Calculations on SrNi7Al8 (space group R3m) (compare: mixture) with PBEsol against the same mixture relaxed again yield an energy in PBEsol above the mixture of its competing phases of 47 meV per atom.
Calculations on Zr2MoAl3 (space group P63/mmc) (compare: mixture) with PBEsol against the same mixture relaxed again yield an energy in PBEsol above the mixture of its competing phases of 59 meV per atom.
Calculations on YLiTe5 (space group Cmcm) (compare: mixture) with PBEsol against the same mixture relaxed again yield an energy in PBEsol above the mixture of its competing phases of 62 meV per atom.
With PBEsol against the same mixture relaxed again, we obtain for B20 CoSi (space group P213) (compare: mixture) an energy in PBEsol above the mixture of its competing phases of -150 meV per atom.
Calculations on Ca5Te3 (space group I4/mmm) (compare: mixture) with PBEsol against the same mixture relaxed again yield an energy in PBEsol above the mixture of its competing phases of 91 meV per atom.
Calculations on In2PtPd (space group Fm-3m) (compare: mixture) with PBEsol against the same mixture relaxed again yield an energy in PBEsol above the mixture of its competing phases of 34 meV per atom.
Calculations on ScLuO2 (space group R-3m) (compare: mixture) with PBEsol against the same mixture relaxed again yield an energy in PBEsol above the mixture of its competing phases of 56 meV per atom.
Calculations on Zn2Ca6As2Se5 (space group R-3m) (compare: mixture) with PBEsol against the same mixture relaxed again yield an energy in PBEsol above the mixture of its competing phases of 1 meV per atom.
Calculations on Hg3Os4Zr6 (space group I4/mmm) (compare: mixture) with PBEsol against the same mixture relaxed again yield an energy in PBEsol above the mixture of its competing phases of 14 meV per atom.
With PBEsol against the same mixture relaxed again, we obtain for Sn2Ra3Te6 (space group R-3c) (compare: mixture) an energy in PBEsol above the mixture of its competing phases of 64 meV per atom.
With PBEsol against the same mixture relaxed again, we obtain for AlPtNb (space group F-43m) (compare: mixture) an energy in PBEsol above the mixture of its competing phases of 90 meV per atom.
Calculations on HgPbK2S4 (space group I-42m) (compare: mixture) with PBEsol against the same mixture relaxed again yield an energy in PBEsol above the mixture of its competing phases of 95 meV per atom.
With PBEsol against the same mixture relaxed again, we obtain for orthorhombic HfPbO3 (space group Pbam) (compare: mixture) an energy in PBEsol above the mixture of its competing phases of 13 meV per atom.
With PBEsol against the same mixture relaxed again, we obtain for CoFeAs (space group F-43m) (compare: mixture) an energy in PBEsol above the mixture of its competing phases of 55 meV per atom.
With PBEsol against the same mixture relaxed again, we obtain for AgCu4Ba (space group Cmmm) (compare: mixture) an energy in PBEsol above the mixture of its competing phases of 81 meV per atom.
Calculations on Al2ZnNb (space group P4/mmm) (compare: mixture) with PBEsol against the same mixture relaxed again yield an energy in PBEsol above the mixture of its competing phases of 66 meV per atom.
Calculations on PdW2Ta (space group P4/nmm) (compare: mixture) with PBEsol against the same mixture relaxed again yield an energy in PBEsol above the mixture of its competing phases of 38 meV per atom.
Calculations on Sn2W5Ta6 (space group P4/mmm) (compare: mixture) with PBEsol against the same mixture relaxed again yield an energy in PBEsol above the mixture of its competing phases of 29 meV per atom.
With PBEsol against the same mixture relaxed again, we obtain for ZrAl2Ge (space group I4/mmm) (compare: mixture) an energy in PBEsol above the mixture of its competing phases of 8 meV per atom.
With PBEsol against the same mixture relaxed again, we obtain for Ba2As (space group P-3m1) (compare: mixture) an energy in PBEsol above the mixture of its competing phases of 59 meV per atom.